Simulation summary

## Sc4La3BiO12 in P1, +1% biaxial strain in the (001) plane
CAM-B3LYP results
computed VBM–CBM gap: 7.65 eV

## rhombohedral ordered In0.5Ga0.5YN2 in R3m
PET-MAD-S 1.6 (machine-learned potential) results
cell volume per atom: 15.9 Å³ per atom

## orthorhombic RuTa5 in Cmmm, +4.5% axial strain along [100] at fixed cross-section
PET-OMat-S (machine-learned potential) results
remark: without LO-TO splitting
highest-frequency Γ mode without LO–TO splitting: 177 cm-1

## cubic Zr3YN4 in Pm-3m
PET-OMAD-S (machine-learned potential) results
Voigt–Reuss–Hill shear modulus: 147.0 GPa
Hill-averaged Young's modulus: 362.7 GPa
C11: 495.7 GPa
C12: 92.34 GPa
C44: 118.8 GPa
Voigt-Reuss-Hill Poisson ratio ν_VRH: 0.234

## trigonal In2Zr4BC in P-3m1
PBEsol results
remark: without LO-TO splitting
highest-frequency Γ mode without LO–TO splitting: 561 cm-1

## orthorhombic Sc4As3Se in Cmmm
HSE06 results
remark: doubtful: it includes the strain energy of another functional's geometry
formation energy per atom: -1.70 eV per atom

## tetragonal Tl2MgSiS4 in I-42m
HSE06 results
effective mass of electrons: 0.29 m_0

## rhombohedral Al4N3As in R-3m
PBEsol results
formation energy per atom: -0.80 eV per atom

## CuPt-ordered GaP0.5As0.5, (0001) biaxial strain, ε = -0.5%
MS0 results
computed minimum direct energy gap: 1.436 eV
lab value: GaP0.5As0.5 (alloy, F-43m): smallest direct gap = 2.04 eV (polycrystal, 1e+17 carriers per cm³, 300 K, electroreflectance)

## monoclinic ordered In0.5Ga0.5S0.5Se0.5 in Cm
rev-vdW-DF2 results
lowest optical-branch frequency at the BZ center (negative for an imaginary mode): 71.03 cm-1

## tetragonal AlHfC2 in P4/mmm, ε_[001] = +2.4%, uniaxial
MS0 results
cell volume per atom: 11.5 Å³ per atom

## rhombohedral GaNi2La in R-3m
MACE-MPA-0 (machine-learned potential) results
formation energy per atom: -0.52 eV per atom

## trigonal Cd3Zn3SeTe5 in P3m1
PET-MAD-S 1.6 (machine-learned potential) results
Voigt–Reuss–Hill shear modulus: 17.72 GPa
Hill-averaged Young's modulus: 46.72 GPa
C11: 66.08 GPa
C12: 31.03 GPa
C13: 26.98 GPa
C33: 85.17 GPa

## monoclinic ordered SrMgAgSi1.5Ge0.5 in C2
PET-MAD-S 1.6 (machine-learned potential) results
formation energy per atom: -0.41 eV per atom

## tetragonal YSbSe in I4/mmm
optB88-vdW results
computed VBM–CBM gap: 0.00 eV

## hexagonal SnGaZr4N2 in P-6m2
SCAN+rVV10 results
remark: doubtful: it includes the strain energy of another functional's geometry
formation energy per atom: -1.33 eV per atom

## monoclinic AgYSr2S4 in P2/m
DD-RSH-CAM results
computed minimum direct energy gap: 3.105 eV

## InSbS3 in C2/m
rVV10 results
cell volume per atom: 25.3 Å³ per atom

## orthorhombic Sc4AsTe3 in Cmmm
r2SCAN results
cell volume per atom: 24.4 Å³ per atom

## NbV3Se10 in P1
r2SCAN results
formation energy per atom: -0.53 eV per atom

## trigonal MoV5 in P-3m1, (0001) biaxial strain, ε = +1.2%
PBEsol results
remark: doubtful
ΔE vs. the undeformed cell: 1.678 meV per atom

## tetragonal copper(II) oxide in P4_2/mmc
r2SCAN results
in-plane ρ0 × λ (⊥ c): 16.23 10⁻¹⁶ Ω m²
ρ0λ along c: 8.003 10⁻¹⁶ Ω m²

## monoclinic Rb4HCl2Br in P2/m
r2SCAN+D4 results
remark: doubtful
orientationally averaged effective hole mass (harmonic average): 5.180 m_0

## trigonal ScLuN2 in P3m1
PBEsol results
C33: 406.2 GPa
C44: 157.2 GPa
Voigt-Reuss-Hill Poisson ratio ν_VRH: 0.186
longitudinal sound velocity vl (polycrystalline): 6.891 km/s
polycrystalline transverse sound velocity: 4.278 km/s
Debye temperature from elastic constants: 612.3 K